According to r2SCAN meta-GGA, a native P interstitial in zinc blende indium phosphide (space group F$\bar{4}$3m) (charge +1, Cs symmetry, local vibrational mode: the 6th highest of 7 found about its light atoms, mostly of atoms other than the defect's P, in a phonon gap) (remark: its lab check passed, but had no case like this) has a harmonic vibrational wavenumber of 257 cm-1. At the r2SCAN with a full core hole level, an O atom (neighbours Ga at 1.84 Å (which has 4 O), Ga at 1.90 Å (5 O), Ga at 2.05 Å (5 O)) in Ga-Zn-O in the amorphous phase (Ga:Zn at. ratio 5:1) (defect-free, melt-quenched sample 8, broadened by 1 eV, energy scale aligned to the experimental peak of ZnO) (remark: such values missed their lab check; a learned potential made the glass) shows a photon energy at which the O K-edge absorption cross section first reaches 0.25 Mb of 532.51 eV, a centre of gravity of the oxygen K-edge X-ray absorption spectrum over 528–548 eV of 538.81 eV, an O K-edge NEXAFS peak position (1st of 3) of 534.9 eV, an O K-edge absorption peak energy (2nd of 3 peaks) of 540.3 eV and an O K-edge absorption peak energy (3rd of 3 peaks) of 546.1 eV. According to ωB97M-V/SMD//B3LYP-D4 with no outer waters, the aqueous [Ru(NH$_3$)$_5$(H$_2$O)$_2$] complex with a net charge of +4 (capped-trigonal-prismatic coordination, singlet spin state) has an IAO charge on Ru of 1.38 e, an average net charge per ammonia ligand from IAO population analysis of 0.43 e, a mean IAO partial charge on the H₂O ligands of 0.24 e and an intrinsic atomic orbital (IAO) charge of the most positive hydrogen of 0.462 e. According to r2SCAN+rVV10, a dangling bond on a Si atom back-bonded to two Si atoms and one Ge atom near the interface of nitrided SiO$_2$ with Si$_{0.75}$Ge$_{0.25}$(110) pseudomorphically strained to Si (0.6 Å into the Si0.75Ge0.25 from interface 1, total charge 0, reaction: Si• + H2 → Si-H + H) (remark: one path at one site in one model; the same calculation in HSE06 missed its lab check) has a ΔE$_{rxn}$ (separated reactants → separated products) of 1.21 eV. At the r2SCAN meta-GGA level, an As dangling bond backed by one each of As, Ga and In, with an Cl atom added, near the interface of Al$_2$O$_3$ on As-terminated In$_{0.5}$Ga$_{0.5}$As(001) (bottom As-terminated (001) In$_{0.5}$Ga$_{0.5}$As/Al$_2$O$_3$ interface #2, site 1.3 Å into In$_{0.5}$Ga$_{0.5}$As) (remark: one site in one model; the site was built around H, so may be tight; a lower structure may be missing; the passivant doesn't stay bonded at the defect; the defect moves or rebonds away from this site; not checked against measurements) shows a detachment energy of chlorine as a free atom, with the charge state staying at -1 of 2.51 eV, an energy cost of removing the bound Cl as a free atom with the Fermi energy at the valence band edge E$_v$ of In$_{0.5}$Ga$_{0.5}$As of 2.51 eV, an energy released on binding a free Cl atom with the Fermi level in the middle of the In$_{0.5}$Ga$_{0.5}$As band gap of 2.51 eV and an energy gain on capture of a neutral Cl atom from vacuum (Fermi level at the In$_{0.5}$Ga$_{0.5}$As conduction-band minimum, positive if exothermic) of 2.51 eV. At the PBEsol ΔSCF on r2SCAN+rVV10 geometries level, a Cl atom (in AlCl2; bonded to Al) of the adsorbed product of the step O-H* + AlCl3 → O-AlCl2* + HCl on am-HfO$_2$ with a surface OH concentration of 6.7 per nm² (adsorbed at an areal density of 0.84/nm²) (remark: not checked against measurements; one small patch, and a learned potential made the glass; the product may have lower forms) shows a ΔBE(Cl 2p3/2) vs. Cl bonded to Al in AlCl$_3$(g) of -2.93 eV. According to r2SCAN meta-GGA, vanadium at the Pb position in orthorhombic lead zirconate (Wyckoff position 4h, coordinated by 8 O at 2.73 Å on average) has a number of unpaired electrons in the +3 charge state of 0.0, a number of unpaired electrons in the +2 charge state of 1, a number of unpaired electrons in the +1 charge state of 2, a number of unpaired electrons in the 0 charge state of 3, a number of unpaired electrons in the -2 charge state of 3 and a m$_{loc}$(V), q = +2, PAW-sphere projection of 0.95 μ_B. At the PBEsol ΔSCF on r2SCAN+rVV10 geometries level, an O atom (bonded to C, and to Si of the surface; accepting an H bond from O) of intact adsorbed acetone on amorphous Si2N2O with 1.7 NH2, 3.4 OH and 3.4 NH per nm² (coverage 0.85 per nm²) (remark: not checked against measurements; one small patch, and a learned potential made the glass; the surface is metastable, as it has a lower form) shows a core-level O 1s binding-energy shift (relative to O bonded to C in gaseous acetone) of -0.96 eV. According to TASK on r2SCAN+rVV10 geometries, 2H-MoS2 (P63/mmc) with O on 6.25% of the S sites (2.3×10²¹ cm⁻³) (bulk layered crystal, periodic array of neutral dopants, at the undoped r2SCAN+rVV10 lattice, no spin-orbit coupling) (remark: not checked against measurements) has an E$_V$(doped) − E$_V$(undoped) with the host cores aligned of 0.079 eV, a Bloch character retained by the valence band edge of 92 %, an O character of the VBM of 5.3 %, a doping-induced conduction band edge shift (aligned at the host cores) of 0.077 eV, a retained spectral weight at the conduction band minimum (CBM) of 94 % and an O-projected weight of the conduction-band edge of 1.4 %. According to rev-vdW-DF2, an ordered monolayer of the carboxylic acid C3H6O2 (R-COOH → RCOO* + H*, R = ethyl, H* on a surface anion) on bare rutile TiO2(110) (3.49 molecules per nm², 2 per cell) (remark: not checked against measurements; sensitive to the slab's thickness; protons moved, so the layer isn't quite the equation's product) has a ΔE$_{rxn}$ per molecule (vs uncoated surface + gas, negative if favourable) of -1.73 eV and a monolayer formation energy per unit area from the uncoated surface and the gas (negative if favourable) of -6.0 eV/nm². At the rev-vdW-DF2 level, the band of the skeletal bend at N bonded to two C and two Ga (mixed with the skeletal bend at Ga bonded to four N; the lower in wavenumber of 2 such; one mode per cell) at the reacting site after the step Hf(NMe2)4 → Hf(NMe2)3* + NMe2* on bare (10$\bar{1}$0) facet of GaN (A$_{cell}$ = 1.0 nm²) (remark: the product may have lower forms) shows an ω$_{harm}$ of 402 cm-1. At the GGA-PBEsol level, a single Rh adatom on monolayer 1T-HfS2 (remark: the same calculation in r2SCAN+rVV10 missed its lab check on metal adatoms) shows an E$_b$ of the adatom relative to the free atom (negative = bound) of -5.454 eV.